DFT results

formula; symmetry; case; method; remark; result; experimental value
Nb10 Pb7; P-31m, no. 162; -1.6% biaxial strain in the (0001) plane; DFT (r2SCAN); -; strain normal to the (0001) plane 2.181 %; -
Nb1 Ru3 Ta2; P4/mmm, no. 123; at 20 GPa; DFT (r2SCAN); -; density of states within about 0.2 eV of the Fermi level 0.698 states/eV per atom; -
F3 In2; C2/m, no. 12; -; GW (G0W0@r²SCAN); -; "onset of strong absorption (10 per μm) 3.741 eV; reflectance at 589 nm 11.21 %; refractive index at 589 nm 2.006; extinction coefficient at 589 nm 0.000; refractive index at 193 nm 1.413; extinction coefficient at 193 nm 1.444"; -
krypton; R-3m, no. 166; -; rVV10; -; calculated smallest direct gap 6.756 eV; Kr (solid, Fm-3m): band gap = 11.7 eV (20 K, optical absorption)
CrNi2AuN; P4/mmm; -; AM05; not the ground state; "density of states within about 0.2 eV of the Fermi level 0.676 states/eV per atom; spin polarisation near the Fermi level 7.29 %; largest spin moment on one atom 1.723 μB"; -
Ir3Rh2; I4/mmm; -; PBEsol+DMFT; -; "largest lasting moment of a d shell in the paramagnet 0.089 μB; largest instantaneous moment of a d shell 1.300 μB; mass enhancement of the quasiparticles 1.072"; -
Fe1 Ni4 Pt1; C2/m, no. 12; -; DFT-PBEsol; -; mean distance from the Pt site to its 12 nearest neighbours 2.543 Å; -
C4 Hf2 Nb1 Si1; P3m1, no. 156; -; hybrid DFT (HSE06); -; density of states within about 0.2 eV of the Fermi level 0.372 states/eV per atom; -
Cd2 In1 Li1 Se4; I-42m, no. 121; -; DFT-PBEsol; -; hole mass (harmonic mean over directions) 0.303 m_e; -
Co1 Cr4 Zr1; P4/mmm, no. 123; -; DFT-PBEsol; doubtful; "density of states within about 0.2 eV of the Fermi level 1.007 states/eV per atom; spin polarisation near the Fermi level 29.15 %; largest spin moment on one atom 1.118 μB"; -
Ca2MgPd4Ga3; P-4m2; -; r²SCAN+SOC; -; volume 19.0 Å³ per atom; -
Bi1 N1 O1 Zn1; P4/nmm, no. 129; at 12 GPa; DFT (r2SCAN); -; calculated smallest direct gap 1.106 eV; -
SrVCoP2; I-4m2; -; DFT-PBEsol; -; net moment 0.09 μB per atom; -
Ag1 Cu3 Si2 Te8 Zn2; C2, no. 5; +1% biaxial strain in the (010) plane; PET-OMAD-S (machine-learned potential); -; volume 27.1 Å³ per atom; -
antiperovskite Sr3SnO; Pm-3m; -; DFT (r2SCAN); -; bulk modulus 49 GPa; -
Al1 Ta1 W6; P4/mmm, no. 123; -; EAM (force field); -; lowest optical phonon at the zone centre (negative if imaginary) 111.1 cm⁻¹; -